HfCrAl6 (P4/mmm), spins parallel | HSE06 | total magnetic moment per atom: 0.33 Bohr magnetons per atom
Li2SnF6 (P312) | HSE06 | calculated band gap: 7.62 eV